| Formula | Symmetry | Case | Method | RPBE reaction energy for formation from the competing phases [meV atom⁻¹] |
|---|---|---|---|---|
| GeSiO4 | R3 | compare: mixture | RPBE against the same mixture | -44 |
| Sc4N2S3 | C2/m | compare: mixture | RPBE against the same mixture | 31 |
| MgNb2N4 | Cc | compare: mixture | RPBE against the same mixture | 12 |
| KNi2Se2 | I4/mmm | compare: mixture | RPBE against the same mixture | 74 |
| Sr2ZrTiO6 | I4/m | compare: mixture | RPBE against the same mixture | 12 |
| demicheleite-(Cl) (bismuth thiochloride) | - | compare: mixture | RPBE against the same mixture | -28 |
| Pb(OH)4 | Fdd2 | compare: mixture | RPBE against the same mixture | 65 |
| K2AgF6 | C2/m | compare: mixture | RPBE against the same mixture | -15 |
| NaAlSnO4 | P-6 | compare: mixture | RPBE against the same mixture | 92 |
| LiH6AsO6 | R3 | compare: mixture | RPBE against the same mixture | 51 |
| HgB2S4 | I-4 | compare: mixture | RPBE against the same mixture | 172 |
| V4C2N | C2 | compare: mixture | RPBE against the same mixture | 26 |
| Ra2BaPtPo2 | P-3m1 | compare: mixture | RPBE against the same mixture | 64 |
| BaGe6 | R-3c | compare: mixture | RPBE against the same mixture | 119 |
| CaSe·2H2O | P4mm | compare: mixture | RPBE against the same mixture | 82 |
| BeB2C2 | Pmmn | compare: mixture | RPBE against the same mixture | 23 |
| Rb2SrHfO4 | P2/c | compare: mixture | RPBE against the same mixture | 65 |
| K2Be5C3N8 | Pmm2 | compare: mixture | RPBE against the same mixture | -35 |
| LaBiSb4 | P2_1/m | compare: mixture | RPBE against the same mixture | 31 |
| solid hydrogen peroxide (H2O2) | - | compare: mixture | RPBE against the same mixture | 298 |